* La2Ag3CuSn4 intermetallic (space group P-4m2), neutral Cu_Ag (5-fold site), supercell size: 30 atoms, reference: pure elements: HSE06 (remark: doubtful: it includes the strain energy of another functional's geometry) E_f -0.2 eV
* Ag2Cu3Al intermetallic (space group P2/m), (1 1 0) surface, thickness t = 9.4 Å: SCAN+rVV10 D(E) averaged from about 0.2 eV below to about 0.2 eV above EF 0.325 states/eV per atom
* TaCoNi intermetallic (space group I4mm), (1 0 0) surface, thickness t = 7.8 Å: PBEsol mean distance to the closest neighbouring atom 2.461 Å, distance between the top and bottom atomic planes of the slab 6.003 Å, shortest interatomic distance 2.378 Å
* HgAg2GeSeTe3 (space group Cm), (0 1 0) surface, thickness t = 8.9 Å: PET-MAD-S 1.6 (machine-learned potential) surface energy 0.3 J/m^2